First-principles data

PET-OMat-S (machine-learned potential) gives Na2CdSiSeS3 (space group Cmc21) a Hill-averaged shear modulus G_H of 11.20 GPa, an isotropic Young's modulus in the Voigt–Reuss–Hill (VRH) scheme of 29.32 GPa, a maximum phonon frequency at Γ (simulation cell) of 506.8 cm^-1, an energy relative to the Cm ordering of -2.675 meV atom⁻¹, a Voigt-Reuss-Hill Poisson ratio ν_VRH of 0.309 and a speed of sound (longitudinal, polycrystalline) of 3.489 km/s.

SevenNet-l3i5 (machine-learned potential) predicts that Ti3GaC (space group Pm-3m) has a Hill-averaged shear modulus G_H of 63.72 GPa, an isotropic Young's modulus in the Voigt–Reuss–Hill (VRH) scheme of 170.3 GPa, an elastic stiffness c11 of 330.9 GPa, an elastic stiffness c12 of 94.81 GPa, an elastic stiffness c44 of 41.08 GPa and a Voigt-Reuss-Hill Poisson ratio ν_VRH of 0.336.